With r²SCAN+rVV10 with HSE06 band edges, we obtain for the Al$_{Mo}$ defect in molybdenite (molybdenum disulfide) in P6$_{3}$/mmc (remark: a charge may not be stable; a lower state may be missing; this method missed its lab check) a (-2/-3) triple acceptor level above the valence band of 1.42 eV and a (-2/-3) triple acceptor level below the conduction band of 0.06 eV.
With ωB97X-D3(BJ), we obtain for the transition state of the gas-phase protolysis MoCp(CO)2(NO) + HI → MoI(CO)2(NO) + CpH (reaction path with spin multiplicity 1) a breaking Mo–C bond length of 2.38 Å, a MBO of the breaking Mo–C bond of 1.63, a breaking H–I bond length of 2.03 Å, a MBO of the breaking H–I bond of 0.49, a forming Mo–I bond length of 3.70 Å and a Mayer bond order between the bond-forming Mo and I atoms of 0.17.
Calculations on the CH$_{3}$C(O)CHCHCHC/Ru(0001) adsorption system with optB88-vdW//rev-vdW-DF2 (remark: the same calculation in rev-vdW-DF2 missed its lab check) yield a formation energy w.r.t. CH$_{4}$(g) + H$_{2}$O(g) + H$_{2}$(g) of 4.60 eV.
Calculations on a vacancy of Al in theta-Al2O3 in C2/m (charge -2, spin 1/2, on the Al site with 4 O at a mean 1.77 Å, about Cs symmetry, nucleus: Al with 6 O at 1.80 to 2.09 Å, part of the defect, 6.34 Å from the atom with the most spin) with DD-PBE0 on HSE06 geometries yield an aluminum-27 nuclear quadrupole coupling eQV_zz/h of -12.2 MHz and a Voronoi spin population of the atom of 0.000 electrons.